{"formula": "clean monoclinic HfO2(001) slab", "case": "surface Hf atom (bonded to 5 O, and to O of the adsorbate; 0.8 Å below the adsorbate-free surface's top heavy atom) beside intact adsorbed N2O, adsorption density 0.95 nm⁻²", "xc": "PBEsol ΔSCF on r2SCAN+rVV10 geometries", "remark": "its lab check passed, but had no case like this; the surface is metastable, as it has a lower form; its calibration, in a metal, may not carry over; less sure for a transition metal in a compound", "EB(Hf 4f7/2) (adsorbate-free surface E_vac = 0, calibrated to one experimental line) [eV]": 21.84}